Computed values

With DFT-HSE06, we obtain for interstitial Si in 4H-CSi [P6₃mc] (net spin moment: 1 μB for charge -1, 0 μB for charge -2) (remark: one charge is never the lowest (negative U); the carrier changes its orbital on the way; such barriers missed their lab check, and real ones can be far lower) a classical electron-capture energy barrier from the crossing of the configuration-coordinate curves, initial charge -1 of 0.03 eV and a ΔEb for e⁻ capture (Marcus), initial charge state -1 of 0.02 eV.

With DFT-HSE06, we obtain for a vacant O site in GaInO₄Zn [P2/m] (ordered cation arrangement, at the O site with 1 Ga and 3 In nearest neighbours, mean distance 2.15 Å, net magnetization 0 μB in charge state +2 and 1 μB in charge state +1, metastable structure in charge state +1) (remark: one charge is never the lowest (negative U); from an extrapolated curve; such barriers missed their lab check, and real ones can be far lower) a classical electron-capture energy barrier from the crossing of the configuration-coordinate curves, initial charge +2 of 0.11 eV, a ΔEb for e⁻ capture (Marcus), initial charge state +2 of 0.12 eV and a Marcus activation energy for hole capture by the defect in charge state +1 of 1.21 eV.

With DFT-r2SCAN, we obtain for a vacancy of Al in alpha-Al2O3 [R-3c] (net spin 2 μB at charge +1 and 3 μB at charge 0, in a metastable form at charge 0) (remark: the spin is unsure; a lower electronic state was found; the carrier changes its orbital on the way; one vibration describes it poorly; one charge would lose its carrier to a band; from an extrapolated curve; such barriers missed their lab check, and real ones can be far lower) a classical thermal barrier for hole capture from the 1D configuration-coordinate model, starting charge state 0 of 0.81 eV.

Calculations on a vacancy of O next to a vacancy of O in beta-Ga2O3 [C2/m] (on the O site with 3 Ga neighbours at a mean 1.91 Å and the O site with 3 Ga neighbours at a mean 1.87 Å, net spin 1 μB at charge +3 and 0 μB at charge +2, in a metastable form at charge +3) with HISS (remark: one charge is never the lowest (negative U); the pair isn't bound at some charges; such barriers missed their lab check, and real ones can be far lower) yield a classical electron-capture energy barrier from the crossing of the configuration-coordinate curves, initial charge +3 of 0.87 eV and a ΔEb for e⁻ capture (Marcus), initial charge state +3 of 0.86 eV.

Calculations on Ga on C's site in C [Fd-3m] (net spin 1 μB at charge 0 and 0 μB at charge -1) with DFT-HSE06 (remark: the carrier changes its orbital on the way; from an extrapolated curve; such barriers missed their lab check, and real ones can be far lower) yield a classical thermal barrier for hole capture from the 1D configuration-coordinate model, starting charge state -1 of 0.86 eV.

Calculations on Br on O's site in monoclinic HfO2 [P21/c] (on the O site with 3 Hf neighbours at a mean 2.08 Å, net spin 0 μB at charge +3 and 1 μB at charge +2) with DD-r²SCAN (remark: it has rearranged away from the named sites; a lower electronic state was found; one charge is never the lowest (negative U); the host also self-traps holes; such barriers missed their lab check, and real ones can be far lower) yield a classical thermal barrier for hole capture from the 1D configuration-coordinate model, starting charge state +2 of 0.14 eV and a Marcus activation energy for hole capture by the defect in charge state +2 of 0.15 eV.

Calculations on a Pd substitutional on Si in α-quartz O₂Si (net spin moment: 0 μB for charge -2, 1 μB for charge -3) with DFT-r2SCAN (remark: a lower electronic state was found; an unsure charge correction; one vibration describes it poorly; one charge would lose its carrier to a band; a lower state was found; such barriers missed their lab check, and real ones can be far lower) yield a classical electron-capture energy barrier from the crossing of the configuration-coordinate curves, initial charge -2 of 1.24 eV.

With DD-r²SCAN, we obtain for a Cd substitutional on Si in β-N₄Si₃ [P6₃/m] (net spin moment: 1 μB for charge -1, 0 μB for charge -2) (remark: from an extrapolated curve; such barriers missed their lab check, and real ones can be far lower) a classical thermal barrier for hole capture from the 1D configuration-coordinate model, starting charge state -2 of 0.54 eV.